Calculations on cubic perovskite caesium manganese chloride with DFT (PBE) yield a heat of formation of -1.5 eV atom⁻¹. Measurements on CsMnCl3 (CsMnCl3-I, rhombohedral, R-3m) find a formation enthalpy of -1.984 eV/atom (298 K, solution calorimetry).

Calculations on arsenopyrite-type OsAsS with DFT (r2SCAN) yield a heat of formation of -0.4 eV atom⁻¹.